When tetragonal LuCo4B4 (P42/nmc, No. 137) is calculated with r2SCAN, the max. atomic moment is 0.61 Bohr magnetons, the volume magnetization μ_0M is 0.00 T, the absolute spin polarisation at the Fermi level is 0.0 % and the E(lowest non-FM order) − E(FM) is -5 meV per magnetic atom.
We ran r2SCAN on orthorhombic CoCu2Ga6 (Immm, No. 71) and found that its average volume per atom is 15 Å³ per atom.
We ran r2SCAN on tetragonal HfPt2CdSb2 (I-42d, No. 122) and found that its net spin moment is 0.0 μB/atom.
When cubic LiTaCoGa (F-43m, No. 216) is calculated with PBE, the formation energy from the elements is -0.1 eV per atom.
We ran r2SCAN on tetragonal CsAgF4 (I4/mcm, No. 140) and found that its ρ_calc is 4.24 g/cm3, its decomposition energy ΔE_d (compound minus competing phases) is 26 meV/atom and its cohesive energy (E_coh) is 3.08 eV per atom.
When cubic Cs2SiF6 (Fm-3m, No. 225) is calculated with PBE, the calculated E_gap is 6.9 eV.
We ran r2SCAN on tetragonal Ca4Mn3RuSi4 (P-4m2, No. 115) and found that its formation energy from the elements is -0.5 eV per atom.
We ran PBE on CrSeCl (I41md) and found that its average volume per atom is 22 Å³ per atom.
When K4HgP2 (R-3m) is calculated with r2SCAN+rVV10, the formation energy from the elements is -0.5 eV per atom.
We ran r2SCAN on rhombohedral Ti5Ta2B10N2 (R-3m, No. 166) and found that its average volume per atom is 9 Å³ per atom.
When orthorhombic WCoB (Pnma, No. 62) is calculated with PBE, the shear modulus G is 196 GPa and the Young's modulus of elasticity is 492 GPa.
When monoclinic KLaAlF7 (P21, No. 4) is calculated with r2SCANh, the formation energy from the elements is -4.0 eV per atom.
When L10 MnAl is calculated with PBE, the average volume per atom is 13 Å³ per atom.
When GaCrO3 (R3c) is calculated with PBE, the calculated E_gap is 1.6 eV.
When Na2Ba2(O2)3 (I213) is calculated with r2SCAN, the ρ_calc is 4.55 g/cm3 and the cohesive energy (E_coh) is 3.95 eV per atom.
When monoclinic NaV2O4 (P2/c, No. 13) is calculated with r2SCAN+rVV10 (remark: the magnetic order is undecided), the net spin moment is 0.4 μB/atom.